{"formula": "In0.125Al0.3125Ga0.5625P/AlAs (substrate: GaAs(001))", "xc": "HSE06 + spin-orbit coupling", "conduction band offset of AlAs with respect to In0.125Al0.3125Ga0.5625P [eV]": 0.0420, "valence band offset of In0.125Al0.3125Ga0.5625P with respect to AlAs [eV]": 0.0631, "computed Eg(In0.125Al0.3125Ga0.5625P) [eV]": 1.87, "computed Eg(AlAs) [eV]": 1.97}